[r²SCAN] CeSmN2 (R-3m): g(E_F) = 0.52 per eV per atom
[r²SCAN] Pd₅Bi₄ (C2/m): g(E_F) = 0.46 per eV per atom
[r²SCAN] Y₅Rh₂Te (I4/mcm): g(E_F) = 0.90 per eV per atom
[r2SCAN+rVV10] La₆SnAs₂Te₃ (C2/m): g(E_F) = 0.39 per eV per atom
[r²SCAN] Sc₂Mg₂AuCd₃ (P-4m2): g(E_F) = 0.34 per eV per atom
[r²SCAN] Tl₂Mo₉S₁₁ (R-3): g(E_F) = 0.38 per eV per atom
[r2SCAN+rVV10] Ba₂Au₃InSb₄ (P-4m2): g(E_F) = 0.28 per eV per atom
[r²SCAN] Y₈PtSe₄S₃ (R-3m): g(E_F) = 0.35 per eV per atom
[r²SCAN] NiPd₃Zn₁₂ (P4/mmm): g(E_F) = 0.29 per eV per atom
[r2SCAN+rVV10] Pa2InSb3 (P-4m2): g(E_F) = 0.50 per eV per atom
[r²SCAN] Ba₂Au₆GaSi₂ (R-3m): g(E_F) = 0.35 per eV per atom
[r²SCAN] YSc₄Mg₂ (Cmmm): g(E_F) = 0.84 per eV per atom
[r²SCAN] Y₃ScIn₁₂ (P4/mmm): g(E_F) = 0.48 per eV per atom
[r2SCAN+rVV10] CrMoTe4 (P1): g(E_F) = 0.36 per eV per atom
[r²SCAN] CaAg (Pnma): g(E_F) = 0.53 per eV per atom
[r²SCAN] Y₂MgSi₂ (P4/mbm): g(E_F) = 0.29 per eV per atom
[r²SCAN] PdPtCuIn (I-4m2): g(E_F) = 0.23 per eV per atom
[r²SCAN] Zr₅IrZn₄ (P4/mmm): g(E_F) = 0.41 per eV per atom
[r²SCAN] RuIr₃Si₂ (Pmc2₁): g(E_F) = 0.40 per eV per atom
[r²SCAN] Ti₆BBi₂ (P-62m): g(E_F) = 0.34 per eV per atom
[r²SCAN] Ca₂PtP (Amm2): g(E_F) = 0.60 per eV per atom
[r2SCAN+rVV10] C20H20AsF6O4S12 (P-1): g(E_F) = 0.081 per eV per atom
[r2SCAN+rVV10] MgIn₂Bi (P4/mmm): g(E_F) = 0.36 per eV per atom
[r²SCAN] ScNi₂Rh (P4/mmm): g(E_F) = 0.70 per eV per atom